First-principles data

[r²SCAN] SrAlAmO4 (space group I4mm, no. 107): quadrupole coupling size (Al) = 5.63 MHz, highest NQR line (Al) = 1.68 MHz
[r²SCAN] BaCuP (space group P-6m2, no. 187): quadrupole coupling size (Cu) = 71.4 MHz, highest NQR line (Cu) = 35.7 MHz, field gradient Vzz (P) = -2.31 ×10²¹ V/m², field gradient's asymmetry (P) = 0.00
[r²SCAN] MgTaNi14 (space group P4/mmm, no. 123): quadrupole coupling size (Ta) = 392 MHz, highest NQR line (Ta) = 84.1 MHz
[r²SCAN] SrScPt2Ga (space group I-4m2, no. 119): quadrupole coupling size (Sc) = 12.2 MHz, highest NQR line (Sc) = 2.61 MHz, field gradient Vzz (Ga) = 2.09 ×10²¹ V/m², field gradient's asymmetry (Ga) = 0.00, quadrupole coupling size (Ga) = 8.66 MHz, highest NQR line (Ga) = 4.33 MHz
[r²SCAN] La3Mg2Al (space group P4/mmm, no. 123): quadrupole coupling size (Al) = 5.24 MHz, highest NQR line (Al) = 1.57 MHz
[r²SCAN] NaTi2(AsO4)3 (space group R-3c): quadrupole coupling size (Ti) = 0.359 MHz, highest NQR line (Ti) = 0.077 MHz, field gradient Vzz (As) = 3.25 ×10²¹ V/m², field gradient's asymmetry (As) = 0.42, quadrupole coupling size (As) = 24.4 MHz, highest NQR line (As) = 12.6 MHz
[r2SCAN+rVV10] BaLaPt (space group P-3m1, no. 164): quadrupole coupling size (La) = 18.6 MHz, highest NQR line (La) = 3.99 MHz
[r2SCAN+rVV10] C13H19ClINO (space group P-1, no. 2): quadrupole coupling size (N) = 1.00 MHz, highest NQR line (N) = 0.909 MHz, field gradient Vzz (I) = 5.96 ×10²¹ V/m², field gradient's asymmetry (I) = 0.62, quadrupole coupling size (I) = 99.1 MHz, highest NQR line (I) = 27.9 MHz
[r²SCAN] Pd2Cu2AgAu2 (space group C2/m, no. 12): quadrupole coupling size (Cu) = 6.63 MHz, highest NQR line (Cu) = 3.33 MHz, field gradient Vzz (Ag) = 1.95 ×10²¹ V/m², field gradient's asymmetry (Ag) = 0.11
[r²SCAN] Zr2VPtN (space group P4/mmm, no. 123): quadrupole coupling size (V) = 13.1 MHz, highest NQR line (V) = 2.81 MHz, field gradient Vzz (N) = -0.59 ×10²¹ V/m², field gradient's asymmetry (N) = 0.00, quadrupole coupling size (N) = 0.293 MHz, highest NQR line (N) = 0.219 MHz
[r2SCAN+U] BaGaWO5 (space group C2/c, no. 15): quadrupole coupling size (Ga) = 12.1 MHz, highest NQR line (Ga) = 6.11 MHz, field gradient Vzz (W) = -21.8 ×10²¹ V/m², field gradient's asymmetry (W) = 0.79
[r²SCAN] Sr2Rh3ZnSn4 (space group P-4m2, no. 115): quadrupole coupling size (Zn) = 1.61 MHz, highest NQR line (Zn) = 0.483 MHz
[r²SCAN] TiMo5Ga2 (space group P-4m2, no. 115): quadrupole coupling size (Ga) = 2.78 MHz, highest NQR line (Ga) = 1.39 MHz
[r2SCAN+U+rVV10] Tl2AgCuBr6 (space group P2_1/c, no. 14): quadrupole coupling size (Cu) = 25.1 MHz, highest NQR line (Cu) = 12.6 MHz
[r2SCAN+rVV10] Ba2AsN2 (space group C2/m, no. 12): quadrupole coupling size (As) = 42.9 MHz, highest NQR line (As) = 23.1 MHz, field gradient Vzz (N) = 8.33 ×10²¹ V/m², field gradient's asymmetry (N) = 0.10, quadrupole coupling size (N) = 4.11 MHz, highest NQR line (N) = 3.19 MHz
[r²SCAN] MnNi2AuN (space group P4/mmm, no. 123): quadrupole coupling size (Ni) = 15.2 MHz, highest NQR line (Ni) = 7.61 MHz, field gradient Vzz (N) = -2.18 ×10²¹ V/m², field gradient's asymmetry (N) = 0.03, quadrupole coupling size (N) = 1.08 MHz, highest NQR line (N) = 0.815 MHz
[r²SCAN] HfZrGa2 (space group Amm2, no. 38): quadrupole coupling size (Zr) = 8.04 MHz, highest NQR line (Zr) = 2.27 MHz
[r²SCAN] Mg2Co5GaSi2 (space group P4/mbm, no. 127): quadrupole coupling size (Ga) = 6.59 MHz, highest NQR line (Ga) = 3.29 MHz, field gradient Vzz (Si) = 0.38 ×10²¹ V/m², field gradient's asymmetry (Si) = 0.95
[r²SCAN] ZrNi4B4 (space group P42/nmc): quadrupole coupling size (Ni) = 8.29 MHz, highest NQR line (Ni) = 4.17 MHz, field gradient Vzz (B) = -0.86 ×10²¹ V/m², field gradient's asymmetry (B) = 0.05, quadrupole coupling size (B) = 0.840 MHz, highest NQR line (B) = 0.420 MHz
[r²SCAN] Ca2ScRh4Sb3 (space group P-4m2, no. 115): quadrupole coupling size (Sc) = 12.3 MHz, highest NQR line (Sc) = 2.64 MHz
[r2SCAN+U] Na2Ni2B12O21 (space group C2/c, no. 15): quadrupole coupling size (Ni) = 37.2 MHz, highest NQR line (Ni) = 18.7 MHz
[r2SCAN+rVV10] CsLi2I3 (space group P-4m2, no. 115): quadrupole coupling size (Li) = 0.012 MHz, highest NQR line (Li) = 0.007 MHz
[r²SCAN] Ti2AuIn (space group Pmmn, no. 59): quadrupole coupling size (In) = 181 MHz, highest NQR line (In) = 29.6 MHz
[r²SCAN] Sc2Pt4InAl (space group P-3m1, no. 164): quadrupole coupling size (In) = 288 MHz, highest NQR line (In) = 48.0 MHz, field gradient Vzz (Al) = 3.55 ×10²¹ V/m², field gradient's asymmetry (Al) = 0.00, quadrupole coupling size (Al) = 12.6 MHz, highest NQR line (Al) = 3.78 MHz